[r²SCAN] Ga12O17 in C2/m, no. 12: net spin moment = 0.00 Bohr magnetons per atom
[r²SCAN+rVV10] Rb7CaSbTe3 in Immm, no. 71: net spin moment = 0.00 Bohr magnetons per atom
[r²SCAN] Ca8W7TeO32 in P-4, no. 81: net spin moment = 0.00 Bohr magnetons per atom
[r²SCAN] La3ThNb8Al16 in I4/mmm: net spin moment = 0.00 Bohr magnetons per atom
[HSE] BaZn2N2 in P-3m1, no. 164: net spin moment = 0.00 Bohr magnetons per atom
[r²SCAN] Sr2Cu2Al in Immm, no. 71: net spin moment = 0.00 Bohr magnetons per atom
[r²SCAN] Pd3Pt3BBi2 in P-62m: net spin moment = 0.00 Bohr magnetons per atom
[r²SCAN+rVV10] SrPd(SO3)2 in P-1, no. 2: net spin moment = 0.00 Bohr magnetons per atom
[r²SCAN] ScNi2P2 in Pnma: net spin moment = 0.00 Bohr magnetons per atom
[r²SCAN] KSrSc4Au6Ge6 in P3: net spin moment = 0.00 Bohr magnetons per atom
[r²SCAN+rVV10] Cs5RbPtTe2 in Pnma, no. 62: net spin moment = 0.00 Bohr magnetons per atom
[r²SCAN] VReSi4 in P21/m: net spin moment = 0.00 Bohr magnetons per atom